Calculations on InGa4AlN6 in P3 with GFN1-xTB (tight binding) yield a min. optical phonon freq. at Γ (imag. as negative) of 87.87 cm⁻¹.
Calculations on BaZnBiH in P3m1 with DFT (PBEsol) yield a min. optical phonon freq. at Γ (imag. as negative) of 87.16 cm⁻¹.
With DFT (r2SCAN), we obtain for monoclinic Mg₂V₂O₇ in C2/m a min. optical phonon freq. at Γ (imag. as negative) of 96.67 cm⁻¹.
Calculations on tetragonal V₂PdLi in P4/mmm with PET-OMat-S (machine-learned potential) yield a min. optical phonon freq. at Γ (imag. as negative) of -78.29 cm⁻¹.
With HSE12, we obtain for tetragonal Sc₂ZnAl in P4/mmm a min. optical phonon freq. at Γ (imag. as negative) of 155.8 cm⁻¹.
With PET-OMat-S (machine-learned potential), we obtain for orthorhombic Fe₂MnNi₄ in Imm2 a min. optical phonon freq. at Γ (imag. as negative) of 94.45 cm⁻¹.
Calculations on monoclinic C₈H₄N₂Se₂ in P2₁/c (P = 1 GPa) with HSE06+D3 yield a min. optical phonon freq. at Γ (imag. as negative) of 34.69 cm⁻¹.
Calculations on trigonal In₄B₂P₅Sb in P3m1 with PET-OMat-S (machine-learned potential) yield a min. optical phonon freq. at Γ (imag. as negative) of 25.78 cm⁻¹.
With MEAM (force field), we obtain for Fe7Al in I4/mmm a min. optical phonon freq. at Γ (imag. as negative) of 150.4 cm⁻¹.
Calculations on tetragonal Cd₈Al in I4/mmm with DFT (PBEsol) yield a min. optical phonon freq. at Γ (imag. as negative) of 49.52 cm⁻¹.
Calculations on BaPbGa4O8 in Pm with SevenNet-l3i5 (machine-learned potential) yield a min. optical phonon freq. at Γ (imag. as negative) of 40.45 cm⁻¹.
Calculations on trigonal ScInAl₂O₆ in P3̄m1 with MACE-MPA-0 (machine-learned potential) yield a min. optical phonon freq. at Γ (imag. as negative) of 109.9 cm⁻¹.
With PET-OMat-S (machine-learned potential), we obtain for monoclinic Co₄Pt₅Ni in P2/m a min. optical phonon freq. at Γ (imag. as negative) of 53.04 cm⁻¹.
Calculations on tetragonal Sn₂HgS₃ in I4/mmm with rVV10 yield a min. optical phonon freq. at Γ (imag. as negative) of 32.29 cm⁻¹.
With PET-OMat-S (machine-learned potential), we obtain for monoclinic Ta₃CoBi in P2₁/m a min. optical phonon freq. at Γ (imag. as negative) of 49.99 cm⁻¹.
With CHGNet 0.3.0 (machine-learned potential), we obtain for trigonal Pb₃MnBi₂O₉ in P3̄m1 a min. optical phonon freq. at Γ (imag. as negative) of -228.2 cm⁻¹.